Calculated properties

gaseous GaH2F, name: fluorodihydridogallium; binary-encounter-Bethe (BEB) theory on Hartree-Fock orbitals with an ωB97M-V threshold (remark: not checked against measurements); Maxwellian electron-impact ionization rate coefficient at Te = 2 eV: 4.8e-17 m³/s; Maxwellian electron-impact ionization rate coefficient at Te = 3 eV: 5.2e-16 m³/s; Maxwellian electron-impact ionization rate coefficient at Te = 5 eV: 4.2e-15 m³/s; Maxwellian electron-impact ionization rate coefficient at Te = 10 eV: 2.5e-14 m³/s
gaseous GeMe2(OMe), name: methoxodimethylgermanium; binary-encounter-Bethe (BEB) theory on Hartree-Fock orbitals with an ωB97M-V threshold (remark: not checked against measurements); Maxwellian electron-impact ionization rate coefficient at Te = 2 eV: 5.3e-16 m³/s; Maxwellian electron-impact ionization rate coefficient at Te = 3 eV: 3.2e-15 m³/s; Maxwellian electron-impact ionization rate coefficient at Te = 5 eV: 1.8e-14 m³/s; Maxwellian electron-impact ionization rate coefficient at Te = 10 eV: 9.3e-14 m³/s
gaseous MgCl(NCO), name: chloro(isocyanato)magnesium; binary-encounter-Bethe (BEB) theory on Hartree-Fock orbitals with an ωB97M-V threshold (remark: not checked against measurements); Maxwellian electron-impact ionization rate coefficient at Te = 2 eV: 1.8e-16 m³/s; Maxwellian electron-impact ionization rate coefficient at Te = 3 eV: 1.7e-15 m³/s; Maxwellian electron-impact ionization rate coefficient at Te = 5 eV: 1.2e-14 m³/s; Maxwellian electron-impact ionization rate coefficient at Te = 10 eV: 6.5e-14 m³/s
gaseous GeCl2Br, name: bromodichlorogermyl radical; binary-encounter-Bethe (BEB) theory on Hartree-Fock orbitals with an ωB97M-V threshold (remark: not checked against measurements); Maxwellian electron-impact ionization rate coefficient at Te = 2 eV: 2.7e-16 m³/s; Maxwellian electron-impact ionization rate coefficient at Te = 3 eV: 2.5e-15 m³/s; Maxwellian electron-impact ionization rate coefficient at Te = 5 eV: 1.7e-14 m³/s; Maxwellian electron-impact ionization rate coefficient at Te = 10 eV: 9.2e-14 m³/s
gaseous VCp, name: (cyclopentadienyl)vanadium; binary-encounter-Bethe (BEB) theory on Hartree-Fock orbitals with an ωB97M-V threshold (remark: not checked against measurements; Hartree-Fock's electronic state may differ from DFT's); Maxwellian electron-impact ionization rate coefficient at Te = 2 eV: 2.9e-15 m³/s; Maxwellian electron-impact ionization rate coefficient at Te = 3 eV: 1.1e-14 m³/s; Maxwellian electron-impact ionization rate coefficient at Te = 5 eV: 3.9e-14 m³/s; Maxwellian electron-impact ionization rate coefficient at Te = 10 eV: 1.4e-13 m³/s
gaseous MnMe, name: methylmanganese; binary-encounter-Bethe (BEB) theory on Hartree-Fock orbitals with an ωB97M-V threshold (remark: not checked against measurements; Hartree-Fock's electronic state may differ from DFT's; a ground state's spin is unsure); Maxwellian electron-impact ionization rate coefficient at Te = 2 eV: 9.4e-16 m³/s; Maxwellian electron-impact ionization rate coefficient at Te = 3 eV: 4.3e-15 m³/s; Maxwellian electron-impact ionization rate coefficient at Te = 5 eV: 1.8e-14 m³/s; Maxwellian electron-impact ionization rate coefficient at Te = 10 eV: 6.8e-14 m³/s
gaseous RhI(CO)2, name: dicarbonyliodorhodium; binary-encounter-Bethe (BEB) theory on Hartree-Fock orbitals with an ωB97M-V threshold (remark: not checked against measurements; Hartree-Fock's electronic state may differ from DFT's); Maxwellian electron-impact ionization rate coefficient at Te = 2 eV: 7.5e-16 m³/s; Maxwellian electron-impact ionization rate coefficient at Te = 3 eV: 4.9e-15 m³/s; Maxwellian electron-impact ionization rate coefficient at Te = 5 eV: 2.6e-14 m³/s; Maxwellian electron-impact ionization rate coefficient at Te = 10 eV: 1.1e-13 m³/s
gaseous RhF5, name: rhodium pentafluoride; binary-encounter-Bethe (BEB) theory on Hartree-Fock orbitals with an ωB97M-V threshold (remark: not checked against measurements; its ionization threshold is unsure; Hartree-Fock's electronic state may differ from DFT's); Maxwellian electron-impact ionization rate coefficient at Te = 2 eV: 8.8e-18 m³/s; Maxwellian electron-impact ionization rate coefficient at Te = 3 eV: 1.8e-16 m³/s; Maxwellian electron-impact ionization rate coefficient at Te = 5 eV: 2.6e-15 m³/s; Maxwellian electron-impact ionization rate coefficient at Te = 10 eV: 2.6e-14 m³/s
gaseous GaCl2(SMe), name: dichloro(methanethiolato)gallium; binary-encounter-Bethe (BEB) theory on Hartree-Fock orbitals with an ωB97M-V threshold (remark: not checked against measurements); Maxwellian electron-impact ionization rate coefficient at Te = 2 eV: 3.1e-16 m³/s; Maxwellian electron-impact ionization rate coefficient at Te = 3 eV: 2.8e-15 m³/s; Maxwellian electron-impact ionization rate coefficient at Te = 5 eV: 1.9e-14 m³/s; Maxwellian electron-impact ionization rate coefficient at Te = 10 eV: 1e-13 m³/s
gaseous Mo(O)HCl, name: chlorohydridooxomolybdenum; binary-encounter-Bethe (BEB) theory on Hartree-Fock orbitals with an ωB97M-V threshold (remark: not checked against measurements; Hartree-Fock's electronic state may differ from DFT's); Maxwellian electron-impact ionization rate coefficient at Te = 2 eV: 1.5e-16 m³/s; Maxwellian electron-impact ionization rate coefficient at Te = 3 eV: 1.4e-15 m³/s; Maxwellian electron-impact ionization rate coefficient at Te = 5 eV: 1e-14 m³/s; Maxwellian electron-impact ionization rate coefficient at Te = 10 eV: 5.8e-14 m³/s
gaseous Zr(NMe2)(OH)3, name: (dimethylamido)trihydroxozirconium; binary-encounter-Bethe (BEB) theory on Hartree-Fock orbitals with an ωB97M-V threshold (remark: not checked against measurements; Hartree-Fock's electronic state may differ from DFT's); Maxwellian electron-impact ionization rate coefficient at Te = 2 eV: 4.9e-16 m³/s; Maxwellian electron-impact ionization rate coefficient at Te = 3 eV: 3.3e-15 m³/s; Maxwellian electron-impact ionization rate coefficient at Te = 5 eV: 2e-14 m³/s; Maxwellian electron-impact ionization rate coefficient at Te = 10 eV: 1.1e-13 m³/s
gaseous HCNH, name: iminomethyl radical; binary-encounter-Bethe (BEB) theory on Hartree-Fock orbitals with an ωB97M-V threshold (remark: not checked against measurements); Maxwellian electron-impact ionization rate coefficient at Te = 2 eV: 1.3e-16 m³/s; Maxwellian electron-impact ionization rate coefficient at Te = 3 eV: 9.1e-16 m³/s; Maxwellian electron-impact ionization rate coefficient at Te = 5 eV: 5.5e-15 m³/s; Maxwellian electron-impact ionization rate coefficient at Te = 10 eV: 2.8e-14 m³/s